hexagonal La2O3 [P-3m1], interstitial O
functional: DD-RSH-CAM
transition level above valence band (+2/+1): 0.97 eV
transition level below conduction band (+2/+1): 5.33 eV
transition level above valence band (+1/0): 1.35 eV
transition level below conduction band (+1/0): 4.95 eV
transition level above valence band (0/-2): 3.12 eV
transition level below conduction band (0/-2): 3.18 eV

tetragonal scandium tellurate [P42/mnm], nitrogen substitutional on oxygen, site 8j at 0.31 0.31 0.35
functional: r2SCAN with HSE06 band edges
transition level above valence band (+1/0): 0.81 eV
transition level below conduction band (+1/0): 3.54 eV
transition level above valence band (0/-1): 2.16 eV
transition level below conduction band (0/-1): 2.19 eV

cubic Cd3MgSe4 [P-43m], fluorine substitutional on selenium
functional: r2SCAN+rVV10 with HSE06 band edges
remark: further charges may be stable
transition level above valence band (+1/-1): 1.79 eV
transition level below conduction band (+1/-1): 0.25 eV

orthorhombic CuLuSrS3 [Cmcm], vacancy on the sulfur sublattice, site 8f at 0 0.37 0.56
functional: DD-RSH-CAM
remark: further charges may be stable
transition level above valence band (+2/+1): 1.47 eV
transition level below conduction band (+2/+1): 1.32 eV
transition level above valence band (+1/0): 1.88 eV
transition level below conduction band (+1/0): 0.91 eV

LiSr2(CN2)Br3 [Fd-3m], O on N's site
functional: r2SCAN with HSE06 band edges
remark: further charges may be stable
transition level above valence band (+1/-1): 3.73 eV
transition level below conduction band (+1/-1): 1.49 eV

trigonal MgCa2BaSi2O8 [P-3], fluorine substitutional on oxygen, site 2d at 1/3 2/3 0.01
functional: r2SCAN with HSE06 band edges
transition level above valence band (+1/-1): 5.42 eV
transition level below conduction band (+1/-1): 1.51 eV

tetragonal BeCd4Se5 [I-4], antisite selenium on the cadmium sublattice
functional: DD-RSH-CAM
transition level above valence band (+2/+1): 0.36 eV
transition level below conduction band (+2/+1): 2.09 eV
transition level above valence band (+1/0): 0.68 eV
transition level below conduction band (+1/0): 1.76 eV
transition level above valence band (0/-2): 2.00 eV
transition level below conduction band (0/-2): 0.45 eV

triclinic silver pyrotungstate [P-1], tantalum substitutional on tungsten, site 2i at 0.23 0.79 0.05
functional: DD-RSH-CAM
remark: further charges may be stable
transition level above valence band (+1/0): 0.95 eV
transition level below conduction band (+1/0): 3.03 eV
transition level above valence band (0/-1): 1.06 eV
transition level below conduction band (0/-1): 2.92 eV